Within r2SCAN+rVV10 with HSE06 band edges, a film of hexagonal GaN(10-10) on wurtz-stannite AgCd2GaS4(110) is found to have a valence band offset Ev(GaN) − Ev(AgCd2GaS4) of -0.634 eV and a conduction band offset Ec(GaN) − Ec(AgCd2GaS4) of 0.340 eV.
Within r2SCAN+rVV10 with HSE06 band edges, a film of tetragonal GeO2(110) on cubic AlAs(110) is found to have a valence band offset Ev(GeO2) − Ev(AlAs) of -2.06 eV and a conduction band offset Ec(GeO2) − Ec(AlAs) of -0.287 eV.
Within r²SCAN, the GaN–amorphous La2Si2O7 interface (remark: a learned potential made the glass) is found to have a volumetric mass density of the gate dielectric of 4.48 g cm⁻³ and an ε_inf (insulator) of 3.16.
Within r2SCAN+rVV10 with HSE06 band edges, a film of monoclinic YTaO4(001) on orthorhombic Ta3N5(110) is found to have a valence band offset Ev(YTaO4) − Ev(Ta3N5) of -2.99 eV and a conduction band offset Ec(YTaO4) − Ec(Ta3N5) of 0.405 eV.
Ti6SnN3 (titanium tin nitride) [Cmcm, #63] was studied in r²SCAN, where its average volume per atom equals 13.1 A^3/atom.
Within r2SCAN+rVV10, a fcc Pt(110)/tetragonal BaTiO3(110) stack, fit 2 (remark: this method failed a lab check: work of separation) is found to have a work per unit area to separate the interface into two free surfaces of 1.57 J m-2.
Within r2SCAN+rVV10, a Ti2CCl2 contact to single-layer WSSe (Se side down) is found to have an unrelaxed work of separation W_sep of 0.305 J m-2, an interfacial spacing of 3.29 Å, a work function Φ of the contact of 4.62 eV and a vacuum-level shift ΔE_vac upon sheet adsorption of 0.826 eV.
amorphous AlNbO4 on GaN was studied in r²SCAN (remark: a learned potential made the glass), where its volumetric mass density of the gate dielectric equals 3.38 g cm⁻³ and its ε_inf (insulator) equals 3.22.